Computed values

[DFT-HSE06] monoclinic HfO2 [P21/c], Mg on Hf's site next to Ti on Hf's site, charge -1, spin 1/2, about C1 symmetry, nucleus: Mg with 6 O at 2.09 to 2.28 Å, part of the defect, 2.16 Å from the atom with the most spin (remark: this charge is never the stable one; the isotropic part lacks core polarization): principal ²⁵Mg hyperfine value (smallest in size) = 1.68 MHz, principal ²⁵Mg hyperfine value (middle in size) = 2.45 MHz, principal ²⁵Mg hyperfine value (largest in size) = 2.46 MHz